Simulation summary

compound	case	method	remark	⟨ICOHP⟩ of intact Si–C back bonds, before modification, surface Si sites taking up 1 added Br [eV]	avg. ICOHP (Si–C back bonds, intact), after modification, surface Si bound to 1 added Br [eV]
initially adsorbate-free 4H-SiC(11-20) bearing 3.7 adsorbed HBr per nm²	surface area of 1.07 nm² per cell	r²SCAN+rVV10	from a provisional projection	-8.46	-7.37